formula; system; theory; remark; result
reaction Ni(CH2CHCH2)(Cp)* + H* → Ni(Cp)* + CH3CHCH2* on Ni/Si-terminated NiSi(010) (axes b < a < c); -; RPBE//rev-vdW-DF2; this method puts whole depositions too far uphill; ΔE_rxn (species adsorbed separately) -2.13 eV
the reaction CH2C(O)CCHC* + O* → CHC(O)CCHC* + OH* on Ir(100); -; optB88-vdW//rev-vdW-DF2; not checked against measurements; ΔE_rxn (species adsorbed separately) -0.41 eV
CCH2NH2* → CCHNH2* + H* on Co/Si-terminated CoSi2(110); -; rev-vdW-DF2; not checked against measurements; ΔE_rxn (species adsorbed separately) 0.19 eV
α-AlF3(01-12) at its fivefold site; "ligand transfer F* + AlCl(CH3)2 → Cl* + AlF(CH3)2, which hands Cl to a top Al atom (originally bonded to 5 F; already with 1 Cl in place of as many F), 1.92 nm² cell"; HSE06-D3(BJ)//r²SCAN+rVV10; "not checked against measurements; other bonds change too; the ligand ends on another atom"; reaction energy from the deepest bound state found to the separated products 2.74 eV
Si0.5Ge0.5(100)-(2×1):H (one H per dimer atom); "etch step (*Si)Si(OH)3 + H2O(g) → *SiH + Si(OH)4(g) (H2O breaking the last Si-Si back bond; once the site has reacted with 2 H2O), at the Si that starts bonded to O at 1.63, O at 1.64, O at 1.64 and Si at 2.35 Å, whose 2.35 Å bond breaks, 1.22 nm² cell"; HSE06-D3(BJ)//r²SCAN+rVV10; "not checked against measurements; may include the relief of strain in an etched pit; one random arrangement of the alloy"; "ΔE (separated reactants → separated products) -0.83 eV; final-state energy relative to the separated reactants (products still adsorbed) -1.36 eV; desorption energy E_des of the volatile product 0.54 eV"
reaction MoHCp2* → MoCp2* + H* on Si-terminated Mo5Si3(110); -; rev-vdW-DF2; this method puts whole depositions too far uphill; ΔE_rxn (species adsorbed separately) -0.55 eV
amorphous Si4O5N2; reaction Si-N + H2 → Si-H + H-N of one molecule with one Si-N bond, mean over 3 typical bonds; r²SCAN+rVV10; "this method missed its lab check on reaction energies; a learned potential made the glass; at some sites the attacked bond doesn't fully break"; energy of the product minus that of the free molecule plus the empty glass 1.42 eV
amorphous Si3N4 surface bearing 4.3 fluorine atoms and 4.3 NH groups per square nanometer; etch step (*N)2(*NH)SiF + HF(g) + H2O(g) → (*N)(*NH)SiF2 + *NH + H2O(g) (HF breaking the Si-N back bond (to *N), with H2O as the proton's relay), at the Si that starts bonded to F at 1.59, N at 1.69, N at 1.80 and N at 1.84 Å, whose 1.80 Å bond breaks, 1.16 nm² cell; RPBE//r²SCAN+rVV10; "not checked against measurements; its edge-sharing tetrahedra may be unusually reactive; one patch of a glass that a learned potential made; one site of one small amorphous model; the surface is metastable, as it has a lower form"; final-state energy relative to the separated reactants (products still adsorbed) 0.10 eV
CHCHCHCHCHO* + O* -> CHCHCHCHCO* + OH* on Pt (111); -; r²SCAN+rVV10//rev-vdW-DF2; not checked against measurements; ΔE_rxn (species adsorbed separately) -0.49 eV
cyclo[CCHCHCHCHCH]* + O* → cyclo[CCCHCHCHCH]* + OH* on Rh(100); -; optB88-vdW//rev-vdW-DF2; not checked against measurements; ΔE_rxn (species adsorbed separately) -0.14 eV
reaction NiCp2* + O* → Ni(Cp)* + cyclo[CH(O)CHCHCHCH]* on Ni(111); -; rev-vdW-DF2; this method puts whole depositions too far uphill; ΔE_rxn (species adsorbed separately) -0.73 eV
the reaction TiF4* + SiI3* → TiF3* + SiFI3* on Si-terminated C49-TiSi2(021) (axes a < c < b); -; rev-vdW-DF2; "this method puts whole depositions too far uphill; the surface itself rearranges; an adsorbate has partly split"; ΔE_rxn (species adsorbed separately) 0.23 eV
amorphous HfO2 with 6.7 OH per nm²; reaction O-H* + HfCp(NMe2)3 → O-Hf(C5H5)(NMe2)2* + HNMe2 (first ligand exchange), 1.19 nm² cell; rev-vdW-DF2//r²SCAN+rVV10; "not checked against measurements; one patch of a glass that a learned potential made"; "ΔE_rxn (separated reactants → separated products) -1.68 eV; energy change on going from infinitely separated reactants to surface-bound products, before any desorb -2.21 eV; desorption energy of the gaseous byproduct 0.53 eV"
the reaction Hf(CH3O)(MeCp)2(NH2)* → Hf(MeCp)2(NH2)* + CH3O* on Hf/N-terminated HfN(100); -; r²SCAN+rVV10//rev-vdW-DF2; this method puts whole depositions too far uphill; ΔE_rxn (species adsorbed separately) 0.34 eV
CH3CH2I* → CH2CH2I* + H* on Mo(110) already carrying 8.9 × 10¹⁴ Cl adatoms/cm²; 1.12 nm² cell; r²SCAN+rVV10//rev-vdW-DF2; "not checked against measurements; the layer rearranges into a higher form than its reference, and a lower one may exist"; ΔE_rxn (species adsorbed separately) 1.06 eV
elementary step SiH3CH3* → SiH2CH3* + H* on CoSi(100) (Co/Si termination, CH3 precoverage 6.8 nm⁻²); 1.17 nm² cell; optB88-vdW//rev-vdW-DF2; "not checked against measurements; the layer rearranges into a higher form than its reference, and a lower one may exist"; ΔE_rxn (species adsorbed separately) -0.14 eV
reaction AlH(CH3)2* → AlH(CH3)* + CH3* on Al/Ni-terminated NiAl(110) precovered with 2.4 acac per nm²; 1.64 nm² cell, acac: acetylacetonate; rev-vdW-DF2; "this method puts whole depositions too far uphill; an adsorbed state may be short-lived"; ΔE_rxn (species adsorbed separately) -0.36 eV
splitting of surface-bound SiCl4 into adsorbed SiCl3 and one chlorine adatom on the silicon-terminated (112) face of tetragonal WSi2 precovered with 7.2 nitrogen atoms per square nanometer; 1.24 nm² cell; rev-vdW-DF2; "not checked against measurements; the surface itself rearranges"; ΔE_rxn (species adsorbed separately) -1.23 eV
bare cubic TaN(100), distorted; etch step Cl2(g) → 2 Cl (each on 1 Ta) (Cl2 breaking its Cl-Cl bond), 1.54 nm² cell; r²SCAN+rVV10; "not checked against measurements; its electronic state is in doubt; the ideal slab's distortion is peculiar to this cell"; reaction energy from the separated reactants to the product -6.19 eV
Al(CH3CH(CH2)CH3)2* + CuCl* → Al(CH3CH(CH2)CH3)2Cl* + Cu* over the η2-CuAl(001) surface terminated by Al and Cu (cell axes b < c < a); -; rev-vdW-DF2; this method puts whole depositions too far uphill; ΔE_rxn (species adsorbed separately) 0.01 eV
formation of CH2OH* and H* from CH3OH* on the Ru(0001) slab with Cp preadsorbed at a surface density of 1.9 nm⁻²; 1.59 nm² cell; RPBE//rev-vdW-DF2; not checked against measurements; ΔE_rxn (species adsorbed separately) 0.04 eV
CH3C(CH2)N* → CH3C(CH)N* + H* on θ-CuAl2(101) (Al/Cu-terminated); -; optB88-vdW//rev-vdW-DF2; "not checked against measurements; the surface itself rearranges"; ΔE_rxn (species adsorbed separately) -0.14 eV
a-La2Si2O7; reaction Si-O + HBr → Si-Br + H-O of one molecule with one Si-O bond, at one 1.66 Å bond picked as typical, with the attacked Si bonded to 4 O, and the leaving O to 2 Si at an angle of 118° to the bond; rev-vdW-DF2 on r²SCAN+rVV10 geometries; "the same calculation in r2SCAN+rVV10 missed its lab check on reaction energies; a learned potential made the glass; other bonds change too; the search is unsure in glasses with a metal"; energy of the product minus that of the free molecule plus the empty glass 1.02 eV
reaction ZrCp2Cl* → ZrCpCl* + (Cp)* on Si-terminated ZrSi2(021) (axes c < a < b); -; optB88-vdW//rev-vdW-DF2; this method puts whole depositions too far uphill; ΔE_rxn (species adsorbed separately) -0.36 eV
amorphous MgSiO3; reaction Si-O + H2 → Si-H + H-O of one molecule with one Si-O bond, at one 1.73 Å bond picked as typical, with the attacked Si bonded to 4 O, and the leaving O to 2 Si and 1 Mg at angles of 94° and 158° to the bond; rev-vdW-DF2 on r²SCAN+rVV10 geometries; "the same calculation in r2SCAN+rVV10 missed its lab check on reaction energies; a learned potential made the glass; other bonds change too; the search is unsure in glasses with a metal"; energy of the product minus that of the free molecule plus the empty glass 1.92 eV
reaction Ni(CH3CH(CH3)NC(CH3)NC(CH3)CH3)(iPr-amd)* → Ni(iPr-amd)* + CH3CH(CH3)NC(CH3)NC(CH3)CH3* on Al-terminated Ni2Al3(10-11); iPr-amd: N,N'-diisopropylacetamidinate; optB88-vdW//rev-vdW-DF2; this method puts whole depositions too far uphill; ΔE_rxn (species adsorbed separately) -1.29 eV
hydroxylated α-cristobalite SiO2(101) with 4.9 single silanols per nm²; "etch step (*CH2)2(*O)SiF + HF(g) + NH3(g) → (*CH2)(*O)SiF2 + *CH3 + NH3(g) (HF breaking the Si-C back bond, with NH3 as the proton's relay; CH2 in place of two of the site's O neighbours), 1.63 nm² cell"; RPBE//r²SCAN+rVV10; not checked against measurements; "ΔE_rxn (separated reactants → separated products) -0.28 eV; E(adsorbed products) − E(separated reactants) -0.21 eV; desorption energy of the product molecule -0.07 eV"
H transfer to the surface (SiHI2* → SiI2* + H*) on the Si-terminated Mo3Si(110) slab with a preadsorbed N layer of 14.8 atoms nm⁻²; 1.35 nm² cell; rev-vdW-DF2; "not checked against measurements; the surface itself rearranges; the layer rearranges into a lower form than its reference; the layer has a lower arrangement that the search missed; may include a further rebuilding of the surface; the products may have a lower form, or attract"; ΔE_rxn (species adsorbed separately) 0.40 eV
(111)B-oriented GaAs with a clean 2×2 surface; reaction SiH4(g) → SiH3* + H* (dissociative adsorption) at two atoms of one trimer (bare As and bare As), 1.66 nm² cell; HSE06-D3(BJ)//r²SCAN+rVV10; "not checked against measurements; other bonds change too"; reaction energy relative to the separated reactants 1.09 eV
β-ZrF4(100) plus one ZrF4 formula unit; ligand transfer F* + Sn(acac)2 → acac* + SnF(acac), which hands acac to the added Zr atom (originally bonded to 6 F), 1.54 nm² cell; RPBE//r²SCAN+rVV10; not checked against measurements; ΔEr between separated reactants and separated products, surface in its lowest-lying structure found -0.67 eV
ScF3(100) at its fivefold site; ligand transfer F* + Sn(acac)2 → acac* + SnF(acac), which hands acac to a top Sc atom (originally bonded to 5 F), 1.62 nm² cell; r²SCAN+rVV10; not checked against measurements; "E(adsorbed products) − E(separated reactants) -1.89 eV; ΔEr between separated reactants and separated products, surface in its lowest-lying structure found -1.11 eV"
the reaction Rh(Cp)* → Rh(cyclo[CCHCHCHCH])* + H* on Al/Rh-terminated RhAl(110) precovered with 2.0 Al(CH3) per nm²; 1.01 nm² cell; rev-vdW-DF2; "this method puts whole depositions too far uphill; an adsorbed state may be short-lived"; ΔE_rxn (species adsorbed separately) 0.53 eV